Simulation summary

* orthorhombic AsCa2HgP (space group Cmc2_1, #36): r2SCAN with spin-orbit coupling spin splitting at the valence edge in r2SCAN 2 meV, Rashba coefficient of the valence edge in r2SCAN 0.23 eV Å, share of the valence edge's spins on one axis in r2SCAN 93 %, overall share of the valence edge's spins on one axis in r2SCAN 92 %, spin splitting at the conduction edge in r2SCAN 1 meV